First-principles data

ferroelectric Pca2_1 Hf0.5Zr0.5O2(001) film sandwiched between Mo(110) electrodes under short-circuit conditions, 8 cation planes, ordered alloy film, bcc Mo strained in-plane to the film, monodomain with abrupt interfaces, P from cubic fluorite, up-polarized (bottom to top), one interstitial O between planes 5 and 6 of cations from the bottom, density one per 79 Å², neutral cell, planes numbered from the interface P points away from / r2SCAN+rVV10 (remark: not checked against measurements; the added atom left the layer that it was put in; the defect may be spread over several sites) / change in band position relative to the Fermi level in cation plane 7 on introducing the defect: 0.52 eV / change in band position relative to the Fermi level in cation plane 8 on introducing the defect: 0.16 eV